DFT results

Compound	Symmetry	Case	Functional	Remark	Result
NaLuSe2	R-3m	(11-20) surface, 6.0 Å film	TASK	-	calculated smallest direct gap 2.693 eV
alpha-NdB3O6	-	lanthanum on the neodymium site (La_{Nd}), 1 in 4	PBEsol+SOC	doubtful	net spin moment of the cell 8.867 μB; largest spin moment on one atom 2.781 μB; largest orbital moment on one atom, in size 1.810 μB